Calculated properties

With PET-OMAD-S+D3(BJ) (machine-learned potential), we obtain for monoclinic ScGa₂AlN₄ (space group Pm) a V/N of 11.6 Å3/atom.

Calculations on tetragonal Sc₅HfCu₄ (space group P4/mmm) with AM05 yield a DOS within ~0.2 eV of EF of 0.860 states/eV per atom.